1. TaMn4Ru (F-43m), silver-on-ruthenium substitution, 1 in every 4 substituted: r²SCAN (remark: doubtful: the average over energy may be far from the value at the Fermi level itself, and can even change the other way) DOS within ~0.4 eV of EF 1.183 states/eV per atom
2. In2ZrCl6(001) surface (C2/m), film 5.7 angstroms in thickness: SOGGA E_vac − E_VBM 6.52 eV
3. Ba2TiO4 (P21/c), cesium-on-barium substitution (6-fold site), 1 in every 8 substituted: PBEsol+U total spin moment per cell 1 μ_B, highest spin moment of any atom 0.463 μ_B
4. Sc5SiS5 (C2/m), neutral sulfur-on-silicon antisite defect, 44-atom supercell, elemental reference states: PBEsol energy of formation -2.83 eV
5. Mg4Rh5Zn(110) surface (P4/mmm), film 8.7 angstroms in thickness: PBEsol workfunction 4.38 eV
6. Sr4RuGaO8 (Cmmm), neutral oxygen vacancy (next to 1 Ga), simulation box of 28 atoms: HLE16 (remark: not the ground state) total spin moment per cell 4 μ_B, highest spin moment of any atom 1.534 μ_B
7. Ag2SiTe3(010) surface (Cmc21), film 3.8 angstroms in thickness: mTASK E_vac − E_VBM 5.07 eV
8. BaPdP(100) surface (I41md), film 10.9 angstroms in thickness: r2SCAN+SOC DOS within ~0.2 eV of EF 0.643 states/eV per atom
9. InGaS2 (P63mc), sheet, 2 layers: r2SCAN+D4 (remark: doubtful) E_vac − E_CBM 4.77 eV
10. Cs2GeBr5I (I4mm): HSE06 mean atomic volume 38.5 Å³ per atom
11. AlIn4As2Sb3 (Cm): r²SCAN mixing energy relative to In5As2Sb3 and Al5As2Sb3 in the Cm structure 3.757 meV atom⁻¹
12. Sc2PbZrO6 (R3), neutral oxygen vacancy (site 2 of 2), 30-atom supercell, elemental reference states: vdW-DF (remark: doubtful: it includes the strain energy of another functional's geometry) energy of formation 5.89 eV
13. Ca2Pt3Cu (R-3m): WC DOS within ~0.4 eV of EF 0.507 states/eV per atom
14. Ag6InAl (R-3), lead-on-indium substitution, 1 in every 4 substituted: PET-OMat-S (machine-learned potential) substitution energy 0.48 eV
15. BeZn4S3Te2(11-20) surface (R3m), film 5.9 angstroms in thickness: HSE06 calculated lowest direct band-gap energy E_dir 2.564 eV
16. BeZnSi2As4 (I-4), indium-on-zinc substitution, 1 in every 4 substituted: r²SCAN unit-cell edge length a 5.505 Å, unit cell dimension c 10.82 Å, mean dopant–neighbour distance over the 4 closest atoms 2.581 Å, atomic volume change ΔΩ/Ω0 1.466 %
17. Cu3Sn (I4/mmm), Ni substituting for Cu (site 2 of 2), 1 in 24: r²SCAN DOS within ~0.4 eV of EF 0.249 states/eV per atom
18. Bi2Sb2Se3Te3 (P2/m), 2D sheet, 1-layer-thick film: SG4 (remark: doubtful: it includes the strain energy of another functional's geometry) ΔHf -0.20 eV/atom
19. VCo2NiSi5 (P3m1): r2SCAN+rVV10 ΔHf -0.42 eV/atom
20. Pt2CuZn (P4/mmm), neutral Zn-on-Pt antisite, 32-atom cell: LDA DOS within ~0.4 eV of EF 0.438 states/eV per atom
21. FeTa2O6 (C2/m): r²SCAN net magnetic moment μ 0.44 μB per atom
22. Mg2LaAg (F-43m), strontium-on-lanthanum substitution, 1 in every 8 substituted: r²SCAN substitution energy 0.78 eV
23. Pd3Se4 (I41/amd): r2SCAN+SOC DOS within ~0.4 eV of EF 0.493 states/eV per atom
24. PtPdSi (P4/nmm), neutral Pd-on-Si antisite, 24-atom cell, from the pure elements: PBEsol energy of formation 2.55 eV